First-principles data

Q: What does PBEsol+DMFT give for tetragonal Ti2Co in No. 139 (uniaxial strain ε = +2.4% along [110])?
A: The largest long-lived d-shell local moment in the paramagnetic state is 0.290 μ_B, the maximum short-time (τ = 0) d-shell moment is 1.650 μ_B and the quasiparticle mass renormalization is 1.381.

Task: estimate the HSE06 hybrid DFT result for orthorhombic Pb3ZnSSe3 in No. 38 (pressurized to 1.5 GPa).
Answer: longest Pb bond length in the first coordination shell 3.242 Å and (V − V_0)/V_0 -4.312 %

Task: estimate the r2SCAN meta-GGA result for tetragonal K3Na2AuO2Te in No. 115 (under biaxial strain of -1% in the (001) plane).
Answer: calculated band-gap energy 1.77 eV

Task: estimate the r2SCAN+rVV10 result for rhombohedral Sc2STe2 in No. 166 (under biaxial strain of +0.8% in the (0001) plane).
Answer: calculated band-gap energy 0.23 eV

Task: estimate the HSE06 hybrid DFT result for FeSc2Si2 in Immm.
Answer: calculated band-gap energy 0.00 eV

Task: estimate the r2SCANh result for trigonal Hg2Be4S3Se3 in No. 156.
Answer: calculated direct gap E_g,dir 2.002 eV

Q: What does MS-PBEl give for tetragonal CdPb3Se4 in No. 121?
A: The calculated direct gap E_g,dir is 1.139 eV.

Task: estimate the DFT (PBEsol) result for tetragonal YZn2Sn2 in No. 129.
Answer: N(E) within ~0.2 eV of E_F 0.487 states/eV per atom

Q: What does r2SCAN meta-GGA give for rhombohedral Ga2Al2As3Sb in No. 160?
A: The compression modulus is 67 GPa.

Task: estimate the AM05 result for TiRuSi in Pnma.
Answer: calculated band-gap energy 0.00 eV

Task: estimate the r2SCAN meta-GGA result for tetragonal Na2AlBSe4 in No. 82.
Answer: average electron effective mass 0.24 mₑ

Q: What does DFT (PBEsol) give for tetragonal RhNi3Pd2 in No. 123?
A: The N(E) within ~0.2 eV of E_F is 1.657 states/eV per atom, the spin polarization P close to the Fermi level is -40.80 % and the highest spin magnetic moment among all atomic sites is 0.737 μ_B.

Q: What does r2SCAN+rVV10+SOC give for monoclinic Mg4Ag2Au4InHg in No. 10 (remark: doubtful: it includes the strain energy of another functional's geometry)?
A: The E_form is -0.38 eV per atom.

Q: What does DFT (PBEsol) give for tetragonal Mg2Sc2Li in No. 139?
A: The average volume per atom is 21.7 Å3/atom.

Task: estimate the r2SCAN meta-GGA result for rhombohedral InAlPSb in No. 160.
Answer: a 4.234 Å, c-axis lattice parameter 42.22 Å, mass per unit volume 4.478 g/cm³ and mean nearest-neighbor separation 2.558 Å

Q: What does r2SCANh give for double perovskite Ba2MgUO6 (under biaxial strain of +3% in the (111) plane)?
A: The calculated band-gap energy is 3.26 eV.

Task: estimate the DFT-LDA result for Ga2Al4Sb3As3 in P3m1.
Answer: average electron effective mass 0.12 mₑ

Q: What does PBEsol+DMFT give for monoclinic MnS6F2 in No. 12 (under biaxial strain of -3.6% in the (010) plane)?
A: The largest long-lived d-shell local moment in the paramagnetic state is 4.872 μ_B and the maximum short-time (τ = 0) d-shell moment is 4.885 μ_B.

Task: estimate the r2SCAN meta-GGA result for Sn3Si4C5 in P3m1 (on the lattice of Ge3Si4C5).
Answer: mean nearest-neighbor separation 1.897 Å and average first-shell bond length around the Sn site 2.585 Å

Task: estimate the PET-MAD-S 1.6 (machine-learned potential) result for orthorhombic InGa3PSb3 in No. 38.
Answer: compression modulus 52 GPa

Task: estimate the MS2 result for tetragonal SrPtGa2Pb in No. 107 (pressurized to 10 GPa).
Answer: N(E) within ~0.2 eV of E_F 0.349 states/eV per atom

Task: estimate the PBEsol+SOC result for Hf4B2GeZn in P-6m2.
Answer: average volume per atom 16.7 Å3/atom

Task: estimate the DFT (PBEsol) result for C40 TaSi2 (under biaxial strain of -0.75% in the (0001) plane).
Answer: N(E) within ~0.2 eV of E_F 0.379 states/eV per atom, ΔE vs. the undeformed cell 2.368 meV/atom and average of the two in-plane principal stresses (tension taken as positive) -3.448 GPa

Task: estimate the DFT (PBEsol) result for rhombohedral Fe6CdSi in No. 166 (moments aligned ferromagnetically).
Answer: a 4.057 Å, c-axis lattice parameter 20.04 Å, mass per unit volume 8.296 g/cm³ and mean nearest-neighbor separation 2.391 Å

Q: What does DFT-LDA give for CaYSe2 in R-3m (remark: doubtful: it includes the strain energy of another functional's geometry)?
A: The E_form is -2.01 eV per atom.

Q: What does r2SCAN+rVV10 give for Fe2S3N in Cc?
A: The calculated band-gap energy is 0.00 eV.

Q: What does SOGGA give for orthorhombic Cu2HgSiTe4 in No. 31?
A: The average volume per atom is 27.0 Å3/atom.

Q: What does r2SCAN meta-GGA give for cubic SiC2N4 in No. 224 (under biaxial strain of +1% in the (001) plane) (remark: doubtful)?
A: The hole effective mass (harmonic mean over directions) is 0.867 mₑ.

Q: What does PET-OMat-S (machine-learned potential) give for PbHg4Se2Te3 in I-4m2 (remark: without LO-TO splitting)?
A: The ω_max(Γ) is 139 cm⁻¹.

Task: estimate the DFT-LDA result for monoclinic Na2YBiTe4 in No. 10.
Answer: calculated direct gap E_g,dir 1.378 eV

Task: estimate the DFT-LDA result for trigonal BaHfAs2O8 in No. 164 (in the BaHfP2O8 lattice).
Answer: average electron effective mass 0.49 mₑ

Q: What does MS-B86bl give for trigonal Cs2LiCoF6 in No. 164?
A: The calculated band-gap energy is 0.93 eV.